Simulation summary

## tetragonal Zr₅Ti₂N₇ (I4/mmm)
HSE06 results
N(E) within ~0.4 eV of E_F: 0.318 states/eV per atom

## (100)-oriented tetragonal Nb₂IrSi₂ surface (P4/mbm), 12.2 Å film
PBEsol results
N(E) within ~0.2 eV of E_F: 0.744 states/eV per atom

## Ca3Ga4Al2 (C2/m), (010) surface, 8.8 Å film
HSEsol results
theoretical E_gap: 0.00 eV

## monoclinic Nb₂IrS₆ (C2/m), two-dimensional (2D) nanosheet, 1 layer
rev-vdW-DF2 results
N(E) within ~0.2 eV of E_F: 0.159 states/eV per atom

## Mg2Hf2Pt3 (R-3m), Zr substituting for Hf, 1 in 8
r2SCAN results
N(E) within ~0.4 eV of E_F: 0.422 states/eV per atom

## rhombohedral Fr₃K₂AgSb₂ (R-3m)
PBEsol results
hole effective mass m_h* harmonically averaged over directions: 1.067 m0
Voigt–Reuss–Hill shear modulus: 8.32 GPa
Young's modulus (Voigt–Reuss–Hill average): 21.20 GPa
elastic stiffness coefficient c11: 29.69 GPa
elastic stiffness coefficient c12: 10.68 GPa
elastic stiffness coefficient c13: 5.69 GPa

## (110)-oriented tetragonal MgZr surface (P4/nmm), 10.8 Å film
HSE06 results
remark: doubtful: it includes the strain energy of another functional's geometry
surface energy σ: 1.43 J/m^2

## (110)-oriented tetragonal In₂SnSe surface (I-42d), 6.7 Å film
PET-OMat-S+D3(BJ) (machine-learned potential) results
surface energy σ: 0.44 J/m^2

## trigonal CoPbO₆At (P312), neutral vacant O site, 27-atom cell
r2SCAN results
mean radial displacement of the defect's first coordination shell (positive outward): 0.005 Å
greatest distance moved by any host atom: 0.302 Å

## hexagonal ZrTa₂AlC₂ (P6₃/mmc), neutral Zr on the Al site, 48-atom cell
HSE03 results
remark: doubtful: the average over energy may be far from the value at the Fermi level itself, and can even change the other way
N(E) within ~0.4 eV of E_F: 0.273 states/eV per atom

## monoclinic PbGeSe₃ (P2/m)
LDA results
N(E) within ~0.4 eV of E_F: 0.503 states/eV per atom

## orthorhombic Zn₂NBr (Pna2₁)
r2SCAN results
mean atomic volume: 18.1 A^3/atom